DFT results

We ran DFT (r2SCAN) on monoclinic Hf20SrSe12 [P2/m, No. 10] and found that its E_form is -1.02 eV atom⁻¹.